Simulation summary

HSE06 run on SiO₂ layer on the (1-100) surface of GaN, Ga atom (bonded to 3 N at 1.86 to 1.88 Å; 0.0 Å from the defect's centre; 1.0 Å into the GaN from the interface) at a Ga dangling bond (backed by three N) (charge +1; 1.0 Å into the GaN from the interface) in a stack (remark: one small model of the interface) finished: gallium partial atomic charge (IAO scheme, ground state) = 0.99 e
RPBE//r²SCAN+rVV10 run on otherwise hydrogen-covered GaN(0001) surface, reaction SiH2Cl2(g) + NH2* → NH(SiH2Cl)* + HCl(g) (exchange with a surface group; the molecule's Si atom gives one of its own H atoms to the leaving group, and takes the surface's) at a surface Ga atom, H-covered to 0.75 monolayer, next to an H-covered Ga, 1.05 nm² periodic surface cell (remark: not checked against measurements; a barrierless path may exist; a higher saddle may lie on the way; other bonds change too; the products lie above the transition state; the saddle covers only a later part of the step; the surface rearranged as it relaxed) finished: E_act, measured from the start of the reaction coordinate = 1.40 eV, ΔE‡ measured from the infinitely separated reactants = 0.44 eV
PBE0-D3(BJ) on r²SCAN+rVV10 geometries run on amorphous MgAl2O4, reaction Al-O + HF → Al-F + H-O of one molecule with one Al-O bond, at one 1.76 Å bond picked for a low transition state, with the attacked Al bonded to 4 O, and the leaving O to 2 Al and 1 Mg at angles of 109° and 151° to the bond (remark: a learned potential made the glass; the attacked bond doesn't fully break) finished: calculated Γ-point band gap of the product supercell = 6.08 eV
r²SCAN+rVV10 run on Pca2_1 Hf₀.₅Zr₀.₅O₂(111) ferroelectric capacitor with Rh(111) electrodes under short-circuit boundary conditions, 6 cation planes thick, ordered alloy, fcc Rh strained to fit the film, abrupt single-domain model, polarization counted from cubic fluorite, with 1/2 O added for each outermost cation at its top interface, polarized toward the top interface (remark: not checked against measurements) finished: n-type Schottky barrier shift at the top interface with respect to the stoichiometric case = 0.68 eV
r²SCAN+rVV10//rev-vdW-DF2 run on Ti(C₆H₆)₂* dissociation to Ti(C₆H₆)* and C₆H₆* on the silicon-terminated (021) surface of C49-phase TiSi₂ (a < c < b setting) (remark: this method puts whole depositions too far uphill) finished: ΔEr (each adsorbed species calculated separately) = -2.24 eV
ωB97M-V with measured sublimation enthalpies and rev-vdW-DF2's formation energy of the solid run on reaction MoH2Cp2(g) + 4 Si2Cl6(g) → MoSi2(s) + 6 SiCl4(g) + 14/3 C2H2(g) + 2/3 CH4(g) (remark: this method missed its lab check) finished: heat of reaction at 298 K (ΔH) = 5.53 eV
r²SCAN-D4/SMD//B3LYP-D4 run on the aqueous cleavage of the Ti-N bond of Ti(OH)3-NHTi(OH)3 (a cluster model of the oxidised surface of a nitride of Ti) by HF2⁻ with NH4⁺, 3 further explicit waters, etchant at 1 mol/L, its parts already together, a path on which the metal first binds the new group (remark: this method missed its lab check; rough, as its top isn't a saddle; the metal has fewer neighbors than in many solids, so may react far more easily than its film; the metal may hold too few waters; ωB97M-V's barriers on metals are below measured ones; forms with a further bridge, which can be much lower, were left out) finished: ΔG‡(25 °C, largest rise from reactants or any earlier minimum) = 23.2 kJ mol⁻¹
r²SCAN+rVV10 run on clean Ru(0001), band of the symmetric Ru-N stretch of N bonded to two C and two Ru (mixed with the motion of the slab's own bonds; one mode per cell) at the reacting site before the step NMe2* → NMe* + CH3* (earlier: NMe2 is adsorbed alone), A_cell = 1.0 nm² (remark: not checked against measurements) finished: infrared intensity per cell for polarization perpendicular to the surface = 1.5 km/mol
r²SCAN+rVV10 run on bare InP(110), band of the antisymmetric C-H stretch of CH3 bonded to N (the higher in wavenumber of 2 such; 2 modes per cell) at the reacting site after the step SiMe3(NMe2) → SiMe3* + NMe2*, A_cell = 1.5 nm² (remark: the product may have lower forms) finished: mean internuclear distance r of the bonds taking part in the stretch = 1.096 Å, interatomic force constant along the bond axis, from the Cartesian Hessian = 28.6 eV/Å²
PBEsol run on clean Al(111), band of the Mo-C stretch of C bonded to Mo and O (one mode per cell) at the reacting site after the step Mo(CO)6 → Mo(CO)5* + CO*, A_cell = 1.1 nm² (remark: the product may have lower forms) finished: mean internuclear distance r of the bonds taking part in the stretch = 2.018 Å
r²SCAN molecular dynamics run on (-111) surface of monoclinic ZrO₂, originally clean, then F-substituted (O replaced by 2 F, 0.8 per nm²), recoil ejection of F from the surface, outward normal impulse on the fluorine atom, bound to the surface via 2 zirconium neighbors and recessed 0.18 Å from the highest atom, 1.33 nm² simulation cell at 0 K (remark: not checked against measurements; the fragment may still share charge with the slab where its flight was stopped) finished: recoil energy at the ejection threshold = 8.15 eV, ratio of the recoil energy threshold to the removal energy with atoms held fixed = 1.13
r²SCAN+rVV10 run on bare cubic zinc-blende ZnS(110), etch step SF6(g) → F and SF5, at the surface (SF6 breaking its S-F bond), A = 1.22 nm² per surface cell finished: zero-point energy contribution to the adsorption energy prior to reaction = 0.01 eV
r²SCAN+rVV10 run on Li/Ga co-doped zinc-blende ZnO (25% Li and 25% Ga, as fractions of cation sites), cell and ions relaxed to zero stress, single Zn₂₄Li₁₂Ga₁₂O₄₈ SQS cell finished: effective coordination number of zinc = 3.8, average bond length of Zn = 1.955 Å, effective coordination number of gallium = 3.9, average bond length of Ga = 1.856 Å, effective coordination number of lithium = 3.7, average bond length of Li = 1.932 Å
rev-vdW-DF2 run on atomic O adsorbed on the Al/Cu-terminated (001) surface of η2-CuAl (axis setting b < c < a), lateral cell area: 1.23 nm² (remark: the surface itself rearranges; lies above a mixture of thinner and denser layers in rev-vdW-DF2) finished: work function at an adsorbate density of 4.1 nm⁻² = 4.59 eV, q_Bader per adsorbate (average, 4.1 nm⁻²) = -1.64 e
ωB97X-D3(BJ) run on gaseous Ni(CH2CHCH2)Br finished: electric dipole moment = 5.47 D
LDA run on AbbA/CaB-stacked PtSSe over GaS (Se, Pt and S planes from the bottom up), stacking sequence read from the bottom up, capital letters denote anions, lattice-matched by strain (remark: not checked against measurements) finished: valence band edge Ev relative to the vacuum above the top surface = -6.443 eV, conduction-band minimum (CBM) measured from the upper-surface vacuum level = -5.008 eV
HSE06 ΔSCF on r²SCAN+rVV10 geometries run on hydroxylated hexagonal La₂O₃(0001) (10.0 OH/nm²), surface O atom (bonded to H and 2 La, and to Zr of the adsorbate; 0.2 Å above the adsorbate-free surface's top heavy atom) beside the adsorbed product of the step O-Zr(NEtMe)3* + H2O → O-Zr(NEtMe)2(OH)* + HNEtMe (earlier: Zr(NEtMe)4 binds at O-H and loses NEtMe as HNEtMe), adsorbed at a surface density of 0.83 × 10¹⁴ per cm² (remark: its lab check passed, but had no case like this; one of several forms of this termination; the surface is metastable, as it has a lower form; the product may have lower forms; a little less sure, as it converged slowly) finished: EB(O 1s) (adsorbate-free surface E_vac = 0, calibrated to one experimental line) = 534.94 eV
a mean-field microkinetic model on RPBE//rev-vdW-DF2 (worse than guessing on published processes) run on thermal ALD of NiSi on Ni/Si-terminated NiSi(010) (axes b < a < c) from Ni(CH2CHCH2)2, then SiH4, then H2, doses: 10 Pa for 2 s then 100 Pa for 10 s then 100 Pa for 10 s, with 5 s purges (remark: this model missed its lab check; growth from the precursor alone may be false; the precursor already loosens a ligand as it lands; the model has no sink for the precursor's carbon, so any that stays limits growth; saturation is unsure, as dense layers rebuild the surface; unlimited, CVD-like growth from an endless supply of gas, off the film's composition, with solid C favoured; the amount may depend on the film's assumed reach; the precursor alone deposits more if its residues can form a compound) finished: net GPC (Ni, 400 °C) = 330 atoms/nm², net GPC (Si, 400 °C) = 660 atoms/nm²
transition-state theory on ωB97M-V//r²SCAN+rVV10 run on Ge(111), with one H on each top Ge atom, reaction Ge-H* + InMe3 → Ge-InMe2* + CH4 (ligand exchange on a hydrogen-ended surface), 1.25 nm² cell (remark: not checked against measurements) finished: log10[k(300 °C)/s⁻¹], starting from the adsorbed state = 1.6, log10[k(400 °C)/s⁻¹], starting from the adsorbed state = 3.2
harmonic transition-state theory on optB88-vdW//rev-vdW-DF2 run on reaction Al(EtCp)Cl* → AlCl* + (EtCp)* on Al/Ru-terminated RuAl(110) (remark: the same calculation in rev-vdW-DF2 missed its lab check on barriers; an adsorbate's ring lies on the surface, and has nearly left its metal) finished: log10 of the rate constant of the forward reaction in s⁻¹ at 200 °C = 11.7, log10 of the rate constant of the forward reaction in s⁻¹ at 300 °C = 11.9, log10 of the rate constant of the forward reaction in s⁻¹ at 400 °C = 12.0
r²SCAN-D4/SMD//B3LYP-D4 run on NH₃-assisted hydrolysis of the Si–N bond in the silicon nitride cluster model Si(NH₂)F₂-NHSiH₃ in aqueous solution, 3 additional explicit H₂O, etchant at 1 mol L⁻¹, associative reaction path (remark: this method missed its lab check; the change with temperature is unreliable; ωB97M-V's Si-N barriers are far below those from measured etch rates) finished: common logarithm of the transition-state theory (TST) rate per bond per second in 1 molar etchant at 80 °C = 5.5
harmonic transition-state theory on r²SCAN+rVV10//rev-vdW-DF2 run on surface decomposition of CH₃NHCH₂CH₂N(CH₃)CH₃* to CH₃N(CH₃)CH₂CH₂NCH₃* + H* on the Al termination of Ni₂Al₃(10-11) (remark: the same calculation in rev-vdW-DF2 missed its lab check on barriers) finished: log10 of the rate constant of the forward reaction in s⁻¹ at 200 °C = 6.9, log10 of the rate constant of the forward reaction in s⁻¹ at 300 °C = 8.0, log10 of the rate constant of the forward reaction in s⁻¹ at 400 °C = 8.8, log10 of the reverse reaction rate per site in s⁻¹ at unit coverages and 300 °C = -0.6, reactive sticking coefficient at 300 °C (log10) = 0.0
r²SCAN ΔSCF on r²SCAN+rVV10 geometries run on Br-terminated Si(100)-(2×1) (one Br per dimer atom), In atom (in C2H6In; bonded to 2 C, and to Br of the surface) of reacted InMe3 (split into C2H6BrIn (with Br from the slab, with no bond to the surface) and CH3 (on Si)), adsorbed at a surface density of 0.85 × 10¹⁴ per cm² (remark: its lab check passed, but had no case like this; its calibration, in a metal, may not carry over; other products may be lower) finished: EB(In 3d5/2) (adsorbate-free surface E_vac = 0, calibrated to one experimental line) = 449.89 eV
r2SCAN run on amorphous multicomponent oxide with In, Ga and Zn cations in a mole ratio of 10:1:1, O atom (bonded to 3 In and 1 Zn; 3.85 Å from the defect) at an O vacancy (charge 0; the missing O was bonded to 3 In and 1 Zn; nearest metals In at 2.1 Å, In at 2.1 Å, Zn at 2.6 Å, In at 2.9 Å and Zn at 3.7 Å) (remark: not checked against measurements; a learned potential made the glass; with the core hole its sign may differ) finished: initial-state O 1s core-level shift (CLS) from the mean O binding energy in the defect-free film = -0.18 eV, initial-state oxygen 1s core-electron binding energy minus that of the same atom without the defect = -0.23 eV
r²SCAN+rVV10 run on hydroxylated monoclinic HfO₂(-111) with 2.3 terminal and 2.3 bridging OH/nm², reaction O-H* + Cu(acac)2 → O-Cu(acac)* + Hacac (first ligand exchange), lateral cell area of 1.31 nm² (remark: this method missed its lab check on barriers; a higher saddle may lie on the way; a lower path may exist) finished: overall energy barrier including desorption (largest rise from any state to a later one) = 2.01 eV
RPBE//rev-vdW-DF2 run on the reaction Ni(CH3N(CH2)CH2CH2N(CH3)CH3)Cl2* → NiCl2* + CH3N(CH2)CH2CH2N(CH3)CH3* on Al-terminated NiAl(100) finished: intrinsic activation energy of the surface step, from the adsorbed reactant = 0.51 eV
r²SCAN on HSE06 geometries run on gallium phosphide (GaP), Ta_Ga center, charge 0, spin 1, about Td symmetry, nucleus: Ga with 4 P at 2.36 Å, 7.72 Å from the atom with the most spin, mean of 12 alike finished: Voronoi spin population of the atom = 0.002 electrons
r²SCAN+rVV10//rev-vdW-DF2 run on AlH₃(N(CH₃)₃) on the Rh(111) surface at an F precoverage of 9.9 per nm², lateral cell area: 1.01 nm² (remark: the same calculation in rev-vdW-DF2 missed its lab check on clean surfaces; an adsorbed state may be short-lived; it may split as it lands; the slab's lower magnetic state isn't used) finished: energy of adsorption (negative = exothermic) = -4.29 eV, adsorption energy relative to that on the clean surface (positive = destabilized) = 0.36 eV
binary-encounter-Bethe (BEB) theory on Hartree-Fock orbitals with an ωB97M-V threshold run on gaseous W(CO)5(thf), name: pentacarbonyl(tetrahydrofuran)tungsten (remark: not checked against measurements; its ionization threshold is unsure) finished: total ionisation cross section σ_ion for 50 eV electrons = 26.2 Å², total ionisation cross section σ_ion for 70 eV electrons = 28.8 Å², total ionisation cross section σ_ion for 100 eV electrons = 28.9 Å², total ionisation cross section σ_ion for 200 eV electrons = 24.1 Å², total ionisation cross section σ_ion for 500 eV electrons = 14.8 Å², total ionisation cross section σ_ion for 1000 eV electrons = 9.10 Å²
r²SCAN-D4//ωB97X-D3(BJ) run on gas-phase ligand exchange via proton transfer ScBr₃ + (CH₃)₂NNH₂ → Sc(CH₃N(CH₃)NH)Br₂ + HBr (remark: the same calculation in ωB97M-V missed its lab check on transition metals' reaction enthalpies) finished: ΔHr(T = 298 K) = 10.9 kJ mol⁻¹
r2SCAN run on zinc selenide (ZnSe), C_Zn center, charge-neutral finished: C off-centering distance d_off = 0.00 Å
LAK on r²SCAN geometries run on amorphous multicomponent oxide with In, Ga and Zn cations in a mole ratio of 4:1:1, O atom (bonded to 1 In, 1 Ga and 1 Zn at 1.85 to 2.17 Å), no defects, quench #6 (remark: such values missed their lab check; a learned potential made the glass) finished: ¹⁷O quadrupole coupling constant (C_Q) = 2.33 MHz